CH3 on Ru(0001) with every fcc hollow filled by H (coverage 0.99 per nm², intact) was studied in rev-vdW-DF2 (remark: at best metastable, as a reacted form is lower in r2SCAN+rVV10), where its length of the shortest adsorbate-to-surface C-Ru bond equals 2.23 Å.